First-principles data

With r2SCAN, we obtain for an O atom (bonded to 1 In and 2 Ga; to 1 In, 2 Ga and 1 Zn without the defect; 2.83 Å from the defect) at an O vacancy (charge +2; the missing O was bonded to 1 In, 1 Ga and 2 Zn; nearest metals Zn at 2.2 Å, Zn at 2.4 Å, In at 2.4 Å, Ga at 3.0 Å and In at 3.6 Å) in InGaZnO₄ in the amorphous phase (remark: such values missed their lab check; a learned potential made the glass; includes a lasting rearrangement of the glass) a C_Q(¹⁷O) of 5.11 MHz and a quadrupolar asymmetry parameter ηQ of 0.83.